Computed values

The reaction GeH2* → GeH* + H* (decomposition of an adsorbed fragment; the group's H moves to a surface Ge atom that is two bonds from its site) bridging the two atoms of one dimer (Ge and Ge) on otherwise clean Ge(001)-(2×1) surface (periodic surface cell, 2.56 nm²) was studied in r²SCAN+rVV10, where its H–Ge distance for the bond formed in the reaction, in the product equals 1.54 Å. The reaction Cl* + SiHCl3 → H* + SiCl4 on Si0.5Ge0.5(100)-(2×1), with one Cl on each dimer atom (1.22 nm² cell) was studied in r²SCAN+rVV10 (remark: one random arrangement of the alloy), where its H-Ge distance of the bond formed in the reaction, in the product geometry equals 1.53 Å.